DFT-r2SCAN gives Ru6Al4SiGe [C2/m] a mean bond length at the Si site for 8-fold coordination of 2.540 angstrom and a mean bond length at the Ge site for 8-fold coordination of 2.548 angstrom.